Simulation summary

orthorhombic CuV$_3$ [Cmmm]; DFT-r2SCAN; phonon-limited resistivity at 300 K 26.0 μΩ cm
hexagonal Au$_2$Ba [P6/mmm]; DFT-r2SCAN; phonon-limited resistivity at 300 K 19.0 μΩ cm
DyPd2Sn [Fm-3m]; DFT-r2SCAN; phonon-limited resistivity at 300 K 87.0 μΩ cm
ε-InNi; DFT-r2SCAN; phonon-limited resistivity at 300 K 8.2 μΩ cm
orthorhombic Ag$_2$Mg$_5$La [Immm]; DFT-r2SCAN; phonon-limited resistivity at 300 K 17.0 μΩ cm
hexagonal CdCuSm [P-62m]; DFT-r2SCAN; phonon-limited resistivity at 300 K 39.0 μΩ cm
cubic InNi$_2$Sc [Fm-3m]; DFT-r2SCAN; phonon-limited resistivity at 300 K 14.0 μΩ cm
tetragonal Zr$_2$Sb [I4/mmm]; DFT-r2SCAN; phonon-limited resistivity at 300 K 37.0 μΩ cm
epsilon-hafnium(II) hydride; DFT-r2SCAN; phonon-limited resistivity at 300 K 14.0 μΩ cm
cubic Al$_2$Ni$_6$Sc$_3$ [Im-3m]; DFT-r2SCAN; phonon-limited resistivity at 300 K 51.0 μΩ cm
tetragonal CuLaSb$_2$ [P4/nmm]; DFT-r2SCAN; phonon-limited resistivity at 300 K 32.0 μΩ cm
cubic In$_7$Pd$_3$ [Im-3m]; DFT-r2SCAN; phonon-limited resistivity at 300 K 13.0 μΩ cm
Pt7Sb [Fm-3m]; PBEsol + SOC; phonon-limited resistivity at 300 K 53.0 μΩ cm
tetragonal Pt$_2$Ge [I4/mmm]; PBEsol + SOC; phonon-limited resistivity at 300 K 7.0 μΩ cm
B2 OsTi; PBEsol + SOC; phonon-limited resistivity at 300 K 4.7 μΩ cm
tetragonal AgHf [P4/nmm]; DFT-r2SCAN; phonon-limited resistivity at 300 K 17.0 μΩ cm
orthorhombic ordered TiGe$_{0.5}$Si$_{1.5}$ [C222$_1$]; DFT-r2SCAN; phonon-limited resistivity at 300 K 13.0 μΩ cm
tetragonal Ni$_2$ThB$_2$C [I4/mmm]; DFT-r2SCAN; phonon-limited resistivity at 300 K 27.0 μΩ cm
LiSmCu2P2 [P-3m1]; DFT-r2SCAN; phonon-limited resistivity at 300 K 34.0 μΩ cm
orthorhombic PtLaSi$_2$ [Cmcm]; PBEsol + SOC; phonon-limited resistivity at 300 K 23.0 μΩ cm
D022 TiAl3 [I4/mmm]; DFT-r2SCAN; phonon-limited resistivity at 300 K 9.6 μΩ cm; vs experiment: TiAl3 (I4/mmm): resistivity 20 μΩ cm (film, approximate value)
rhombohedral GaCu$_2$Sr [R-3m]; DFT-r2SCAN; phonon-limited resistivity at 300 K 14.0 μΩ cm
Sc4Bi3Te [Cmmm]; PBEsol + SOC; phonon-limited resistivity at 300 K 26.0 μΩ cm
BaPd4B [Pnma]; DFT-r2SCAN; phonon-limited resistivity at 300 K 25.0 μΩ cm
half-Heusler NiMgSb; PBEsol + SOC; phonon-limited resistivity at 300 K 8.5 μΩ cm
hexagonal Al$_2$Pd$_4$HfY [P-6m2]; DFT-r2SCAN; phonon-limited resistivity at 300 K 21.0 μΩ cm
ZrCu4Zn [F-43m]; DFT-r2SCAN; phonon-limited resistivity at 300 K 46.0 μΩ cm
rhombohedral EuNaS$_2$ [R-3m]; DFT-PBEsol; phonon-limited resistivity at 300 K 59.0 μΩ cm
tetragonal Al$_6$AuSr [P4/mmm]; PBEsol + SOC; phonon-limited resistivity at 300 K 16.0 μΩ cm
tetragonal La$_5$AsTe$_4$ [I4/mmm]; PBEsol + SOC; phonon-limited resistivity at 300 K 26.0 μΩ cm
tetragonal Pt$_8$Ti [I4/mmm]; DFT-r2SCAN; phonon-limited resistivity at 300 K 12.0 μΩ cm
rhombohedral Y$_8$C$_3$OSe$_4$ [R-3m]; DFT-r2SCAN; phonon-limited resistivity at 300 K 35.0 μΩ cm